First-principles data

Crystal  Case  Functional  ⁶⁹Ga quadrupolar coupling constant C_Q [MHz]  Asymmetry parameter η  Spin density integrated over the atom's Voronoi cell [electrons]  s-projected spin magnetization within the atom's PAW sphere [electrons]  Spin-up minus spin-down p occupation in the atom's PAW sphere [electrons]  d-projected spin magnetization within the atom's PAW sphere [electrons]
wurtzite GaN  pair made of a zinc dopant on a gallium site and a manganese dopant on a gallium site (Zn_{Ga}–Mn_{Ga}), charge 0, spin 3/2, about Cs symmetry, nucleus: Ga with 4 N at 1.93 to 2.00 Å, 3.18 Å from the atom with the most spin  HSE06  17.6  0.08  0.005  0.003  0.003  -0.001